Crystal	System	Functional	Remark	O 1s binding energy (referenced to the vacuum level of the adsorbate-free surface, calibrated to one measured line) [eV]	O 1s BE shift from the substrate signal [eV]
amorphous SiO2 with 4.1 F per nm²	O atom (in C4H12HfO4; bonded to C and Hf, and to Si of the surface) of reacted Hf(OMe)4 (split into C3H9HfO3 (on O) and CH3O (on Si)), coverage 0.69 per nm²	HSE06 ΔSCF on r²SCAN+rVV10 geometries	its lab check passed, but had no case like this; one small patch, and a learned potential made the glass; the surface is metastable, as it has a lower form; other products may be lower	538.88	0.08